DFT results

PtHg₄ (Im-3m), after r2SCAN structural relaxation by r2SCAN => ρ₀λ product (constant mean free path approximation) 33.1 ×10⁻¹⁶ Ω m²
Ni₃B (Pnma), at the r2SCAN equilibrium geometry, lattice constants ordered c < a < b by PBEsol => a-axis ρ₀λ figure of merit in the constant-mean-free-path approximation 16.1 ×10⁻¹⁶ Ω m², ρ₀λ product along b (constant mean free path approximation) 8.46 ×10⁻¹⁶ Ω m², c-axis ρ₀λ figure of merit in the constant-mean-free-path approximation 9.58 ×10⁻¹⁶ Ω m², resistivity times electron mean free path (same λ for all states, from the directional mean of the conductivity) 10.5 ×10⁻¹⁶ Ω m²
1T-TiSe₂, after r2SCAN structural relaxation by LAK (remark: without dispersion, so weakly bound layers or chains may lie too far apart; it has a gap, or nearly one, in some functional, so may be no metal; the lattice has imaginary phonons at 295 K in one or more functionals) => a-axis ρ₀λ figure of merit in the constant-mean-free-path approximation 98.0 ×10⁻¹⁶ Ω m², c-axis ρ₀λ figure of merit in the constant-mean-free-path approximation 638 ×10⁻¹⁶ Ω m², resistivity times electron mean free path (same λ for all states, from the directional mean of the conductivity) 137 ×10⁻¹⁶ Ω m²
delafossite CoPdO₂ (R-3m), after r2SCAN structural relaxation by PBEsol => a-axis ρ₀λ figure of merit in the constant-mean-free-path approximation 15.2 ×10⁻¹⁶ Ω m², c-axis ρ₀λ figure of merit in the constant-mean-free-path approximation 967 ×10⁻¹⁶ Ω m², resistivity times electron mean free path (same λ for all states, from the directional mean of the conductivity) 22.7 ×10⁻¹⁶ Ω m²
C14 TaCr₂, after r2SCAN structural relaxation by r²SCAN with spin–orbit coupling => a-axis ρ₀λ figure of merit in the constant-mean-free-path approximation 15.8 ×10⁻¹⁶ Ω m², c-axis ρ₀λ figure of merit in the constant-mean-free-path approximation 10.9 ×10⁻¹⁶ Ω m², resistivity times electron mean free path (same λ for all states, from the directional mean of the conductivity) 13.7 ×10⁻¹⁶ Ω m²
fcc Cu, after r2SCAN structural relaxation by PBEsol => ρ₀λ product (constant mean free path approximation) 6.56 ×10⁻¹⁶ Ω m²
C14 ScRu₂ by RPBE (remark: not checked against measurements) => a-axis ρ₀λ figure of merit in the constant-mean-free-path approximation 14.1 ×10⁻¹⁶ Ω m², c-axis ρ₀λ figure of merit in the constant-mean-free-path approximation 6.57 ×10⁻¹⁶ Ω m², directionally averaged resistivity–mean free path product, constant-λ approximation 10.2 ×10⁻¹⁶ Ω m²
Y₅Si₃C (P6₃/mcm), after r2SCAN structural relaxation by LAK => a-axis ρ₀λ figure of merit in the constant-mean-free-path approximation 70.9 ×10⁻¹⁶ Ω m², c-axis ρ₀λ figure of merit in the constant-mean-free-path approximation 15.3 ×10⁻¹⁶ Ω m², resistivity times electron mean free path (same λ for all states, from the directional mean of the conductivity) 32.0 ×10⁻¹⁶ Ω m²